| Compound | System | Method | Ionization potential (IP) [eV] |
|---|---|---|---|
| columbite-type nickel metavanadate | (110) surface, terminated by O over O and NiV, from the bulk band edges | r²SCAN+U | 8.30 |